DFT results

zinc blende carborundum, substitutional P impurity at the C site (P<sub>C</sub>), 1 out of 27 | GGA-PBEsol (remark: doubtful) | total magnetic moment per cell: 0.190 μB | maximum local spin moment: 0.001 μB
orthorhombic ordered Ta<sub>0.5</sub>Nb<sub>0.5</sub>P (010) in Pmm2, film thickness 14.9 Å | GGA-PBE | work function φ: 4.84 eV
Zr<sub>2</sub>InC MAX phase, substitutional Al impurity at the In site (Al<sub>In</sub>), doped with 25% aluminum | DFT-LDA | mean density of states in a window of roughly ±0.4 eV centred on E<sub>F</sub>: 0.357 states/eV per atom
ilmenite-type lithium metatantalate (0001), film thickness 19.3 Å | DFT-LDA (remark: doubtful: it includes the strain energy of another functional's geometry) | surface formation energy: 0.32 J m-2
orthorhombic Fe<sub>2</sub>AlB<sub>2</sub> (100) in Cmmm, film thickness 5.8 Å | DFT-LDA | magnetic moment: 0.58 Bohr magnetons per atom
orthorhombic Cd<sub>2</sub>GaTaP<sub>4</sub> in Pmm2, substitutional Ge impurity at the P site (Ge<sub>P</sub>) (next to 2 Cd and 2 Ta), 1 out of 16 | optB88-vdW (remark: doubtful: the moment doesn't fit the electron count, so bands are partly filled on this k-mesh) | total magnetic moment per cell: 0.796 μB | maximum local spin moment: 0.095 μB
Ge<sub>4</sub>H, sheet | HSE | computed VBM–CBM gap: 0.80 eV
cubic carbon in Fd-3m, P at a substitutional site (P<sub>C</sub>), 1 out of 54 | GGA-PBE | computed largest spacing between adjacent energy levels near the Fermi level: 3.701 eV | computed occupied-unoccupied gap: 0.000 eV [observed: undoped C (diamond, Fd-3m): band gap = 5.45 eV]
SnGeSe2 in Cmc21, (110) surface, 12.5 Å film | HSE06@PBE | computed VBM–CBM gap: 1.55 eV
ScSbSeTe2, sheet | GGA-PBE | CBM depth below vacuum: 4.25 eV
trigonal zinc germanium dinitride (11-20) in P3m1, film thickness 9.5 Å | GGA-PBEsol | surface formation energy: 1.21 J m-2
monoclinic Sc<sub>3</sub>B<sub>5</sub>As<sub>8</sub> in Pm, substitutional Se impurity at the As site (Se<sub>As</sub>) (site 8 of 8), 1 out of 16 | PBE+rVV10L | mean density of states in a window of roughly ±0.4 eV centred on E<sub>F</sub>: 0.285 states/eV per atom
SnGeO4 in Cmmm, (010) surface, 13.3 Å film | GGA-PBE | average nearest-neighbor distance: 1.956 Å | height difference between the highest and lowest nuclei in the film: 12.61 Å | minimum atomic pair distance r<sub>min</sub>: 1.867 Å
hexagonal VMo<sub>3</sub>N<sub>4</sub> in P6<sub>3</sub>/mmc | GGA-PBEsol | formation energy from the elements: -0.79 eV atom⁻¹
PtAgIrAu3 in P4mm | r²SCAN (remark: doubtful: it includes the strain energy of another functional's geometry) | formation energy from the elements: 0.13 eV atom⁻¹
rutile vanadium(IV) oxide (001), film thickness 5.6 Å | WC | surface formation energy: 1.35 J m-2
orthorhombic ordered Hf<sub>0.75</sub>Zr<sub>0.25</sub>O<sub>2</sub> in Pmm2, neutral Zr antisite on the Hf site (Zr<sub>Hf</sub>) (site 1 of 2), pure-element reservoirs, 24-atom supercell | SevenNet-0 (machine-learned potential) | defect formation energy: 0.59 eV
triclinic Si<sub>2</sub>GeN<sub>4</sub> in P1 | GGA-PBEsol | computed largest spacing between adjacent energy levels near the Fermi level: 3.654 eV | computed occupied-unoccupied gap: 3.654 eV
monoclinic TiSn<sub>2</sub>S<sub>6</sub> in C2/m | PET-MAD-S 1.6+D3(BJ) (machine-learned potential) | bulk modulus B: 38 GPa
trigonal KAlGeO<sub>4</sub> in P31c | GGA-PBEsol | average high-frequency dielectric constant: 2.647 | static refractive index n(0) averaged over directions: 1.627
InGaPSb in R3m, (11-20) surface, 8.4 Å film | GGA-PBEsol | average nearest-neighbor distance: 2.499 Å | height difference between the highest and lowest nuclei in the film: 7.655 Å | minimum atomic pair distance r<sub>min</sub>: 2.367 Å
AgAlTe2 in R-3m, (11-20) surface, 8.2 Å film | r²SCAN | computed minimum direct band gap: 2.555 eV [observed: bulk AgAlTe2 (chalcopyrite, I-42d): band gap = 2.27 eV (300 K)]
Bi4AsTe4Cl in C2/m, sheet, 1 layer | PBE+D3(BJ) (remark: doubtful: the gap is so narrow that the bands may be inverted) | reciprocal of the direction-averaged inverse hole effective mass: 0.254 mₑ
hexagonal TaSiC<sub>2</sub> (11-20) in P6<sub>3</sub>mc, film thickness 8.0 Å | GGA-PBEsol | average nearest-neighbor distance: 1.904 Å | height difference between the highest and lowest nuclei in the film: 6.598 Å | minimum atomic pair distance r<sub>min</sub>: 1.810 Å